Simulation summary

When GaInTe4Zn in I-4 is calculated with strained cells' stresses (r2SCAN), the longitudinal modulus, as AMSET was given it is 57 GPa.
We ran strained cells' stresses (r2SCAN+rVV10) on AgAlCd2S4 in I-42m and found that its longitudinal modulus, as AMSET was given it is 91 GPa.
We ran strained cells' stresses (r2SCAN) on AlInO6Zn3 in R3m and found that its longitudinal modulus, as AMSET was given it is 246 GPa.
We ran strained cells' stresses (r2SCAN) on disodium sulfite in P-3 and found that its longitudinal modulus, as AMSET was given it is 78 GPa.
We ran strained cells' stresses (r2SCAN) on InS3Sc in I4_1/amd (temperature: 600, bands: hse06, carriers: electrons, doping: 19) and found that its longitudinal modulus, as AMSET was given it is 90 GPa.
When GeO3Sn in R-3 is calculated with strained cells' stresses (r2SCAN+rVV10), the longitudinal modulus, as AMSET was given it is 93 GPa.
We ran r2SCAN on BeGeN2 in Pna2_1 (temperature: 300, carriers: holes, doping: 19) and found that its longitudinal modulus, as AMSET was given it is 418 GPa.
When Cd2HgTe3 in Cc is calculated with strained cells' stresses (r2SCAN+rVV10), the longitudinal modulus, as AMSET was given it is 61 GPa.
We ran strained cells' stresses (r2SCAN+rVV10) on Li2MgHfS4 in C2/m (temperature: 600, bands: hse06, carriers: electrons, doping: 19) and found that its longitudinal modulus, as AMSET was given it is 110 GPa.
We ran strained cells' stresses (r2SCAN) on MgGeP2 in I-42d and found that its longitudinal modulus, as AMSET was given it is 118 GPa.
We ran strained cells' stresses (r2SCAN) on CaO3Zn2 in Cmc2_1 and found that its longitudinal modulus, as AMSET was given it is 159 GPa.
When Cu2Ga2SeTe3 in C2 is calculated with strained cells' stresses (r2SCAN), the longitudinal modulus, as AMSET was given it is 96 GPa.
When ilmenite-type CuVO3 in R-3 (temperature: 900, bands: hse06, carriers: holes, doping: 19) is calculated with strained cells' stresses (r2SCAN+U), the longitudinal modulus, as AMSET was given it is 188 GPa.
We ran strained cells' stresses (r2SCAN) on Na2S2Zn in Ibam and found that its longitudinal modulus, as AMSET was given it is 57 GPa.
We ran strained cells' stresses (r2SCAN) on GaO3Sc in Pnma and found that its longitudinal modulus, as AMSET was given it is 334 GPa.
We ran strained cells' stresses (r2SCAN) on BaSSe2 in P2_1 (temperature: 300, bands: hse06, carriers: holes, doping: 19) and found that its longitudinal modulus, as AMSET was given it is 65 GPa.
When INaNiO6 in P312 is calculated with strained cells' stresses (r2SCAN+U), the longitudinal modulus, as AMSET was given it is 124 GPa.
When BiRhSe in P2_13 (temperature: 600, bands: hse06, carriers: holes, doping: 19) is calculated with strained cells' stresses (r2SCAN), the longitudinal modulus, as AMSET was given it is 195 GPa.
We ran strained cells' stresses (r2SCAN) on Al2S5Zn2 in P2_1 (temperature: 300, bands: hse06, carriers: electrons, doping: 19) and found that its longitudinal modulus, as AMSET was given it is 87 GPa.
We ran strained cells' stresses (r2SCAN+rVV10) on tellurobismuthite (dibismuth tritelluride) (temperature: 600, bands: hse06, carriers: holes, doping: 19) and found that its longitudinal modulus, as AMSET was given it is 54 GPa.
We ran strained cells' stresses (r2SCAN) on Ag2CdSe4Si in I-42m and found that its longitudinal modulus, as AMSET was given it is 74 GPa.
When InNaS2 in I-42d is calculated with strained cells' stresses (r2SCAN+rVV10), the longitudinal modulus, as AMSET was given it is 40 GPa.
We ran strained cells' stresses (r2SCAN+rVV10) on P4Sr3 in Fdd2 and found that its longitudinal modulus, as AMSET was given it is 88 GPa.
When La2PdSe3 in Pnma is calculated with strained cells' stresses (r2SCAN+rVV10), the longitudinal modulus, as AMSET was given it is 106 GPa.
We ran strained cells' stresses (r2SCAN) on ISbZn2 in I-42d and found that its longitudinal modulus, as AMSET was given it is 51 GPa.
We ran strained cells' stresses (r2SCAN) on MgO2Zn in P3m1 and found that its longitudinal modulus, as AMSET was given it is 198 GPa.
We ran strained cells' stresses (r2SCAN+U) on O4SnTi in P-42_1m (temperature: 900, bands: hse06, carriers: holes, doping: 19) and found that its longitudinal modulus, as AMSET was given it is 363 GPa.
When Mg5SeS4 in I4/m (temperature: 600, bands: hse06, carriers: electrons, doping: 19) is calculated with strained cells' stresses (r2SCAN+rVV10), the longitudinal modulus, as AMSET was given it is 153 GPa.
We ran strained cells' stresses (r2SCAN+U) on As4Cd3Cu2O16 in P1 and found that its longitudinal modulus, as AMSET was given it is 72 GPa.
We ran strained cells' stresses (r2SCAN+rVV10) on HfPbS3 in Pnma (temperature: 300, carriers: electrons, doping: 19) and found that its longitudinal modulus, as AMSET was given it is 72 GPa.
We ran strained cells' stresses (r2SCAN) on ruthenium diselenide in Pa-3 and found that its longitudinal modulus, as AMSET was given it is 287 GPa.
We ran strained cells' stresses (r2SCAN+rVV10) on Al2SiTe in I-42d (temperature: 600, carriers: electrons, doping: 19) and found that its longitudinal modulus, as AMSET was given it is 103 GPa.